Calculated properties

C2H4 on H-covered Ru(0001) (θ_H = 1 ML, fcc hollows), associative (non-dissociative) adsorption at 0.99 nm⁻²; r2SCAN+rVV10; d_min(C_ads···Ru_surf), nonbonded 3.75 Å; largest change in d(C–C) from the free to the adsorbed molecule 0.002 Å; largest change in C-H bond length on adsorption 0.001 Å